Ru(CH2C(CH)CH2)(CO)3(ads) on RuAl(110) (Al/Ru termination) by rev-vdW-DF2 (remark: a ligand is bound by another atom than usual) -> shortest bond from adsorbate Ru to surface Al 2.56 Å, shortest bond from adsorbate Ru to surface Ru 2.74 Å, shortest bond from adsorbate C to surface Ru 1.97 Å, shortest bond from adsorbate C to surface Al 2.22 Å, shortest bond from adsorbate O to surface Ru 2.30 Å, longest Ru-C bond length within the adsorbate 2.53 Å